Computed values

## γ-InSe (R3m) doped with Zn on 3.12% of the In sites (5.3×10²⁰ cm⁻³), bulk layered crystal, periodic array of neutral dopants, site beside 3 Se and 1 In (in its layer's lower half, along z), at the undoped r2SCAN+rVV10 lattice, site symmetry 3m, no spin-orbit coupling
TASK on r2SCAN+rVV10 geometries results
remark: not checked against measurements; another form is close in energy, and other methods may prefer it
dopant scattering strength for holes 0.36 eV from the band edge at scattering vector 0.52 Å⁻¹, as rms matrix element times cell volume: 170 eV Å³

## γ-InSe (R3m) doped with Cd on 3.12% of the In sites (5.3×10²⁰ cm⁻³), bulk layered crystal, periodic array of neutral dopants, site beside 3 Se and 1 In (in its layer's lower half, along z), at the undoped r2SCAN+rVV10 lattice, site symmetry 3m, no spin-orbit coupling
r2SCAN on r2SCAN+rVV10 geometries results
remark: not checked against measurements; another form is close in energy, and other methods may prefer it
dopant scattering strength for holes 0.36 eV from the band edge at scattering vector 0.52 Å⁻¹, as rms matrix element times cell volume: 120 eV Å³

## C-substituted GaSb (F-43m, Sb-site dopant fraction 6.25%, dopant concentration 1.1×10²¹ cm⁻³), periodic array of neutral dopants, at the undoped r2SCAN+rVV10 lattice, no spin-orbit coupling
r2SCAN meta-GGA results
remark: not checked against measurements
dopant scattering strength for holes 0.32 eV from the band edge at scattering vector 0.73 Å⁻¹, as rms matrix element times cell volume: 120 eV Å³

## CdTe (F-43m) with P on 6.25% of the Te sites (9.0×10²⁰ cm⁻³), periodic array of neutral dopants, at the undoped r2SCAN+rVV10 lattice, no spin-orbit coupling
HSE06 on r2SCAN geometries results
remark: not checked against measurements
dopant scattering strength for holes 0.19 eV from the band edge at scattering vector 0.68 Å⁻¹, as rms matrix element times cell volume: 60 eV Å³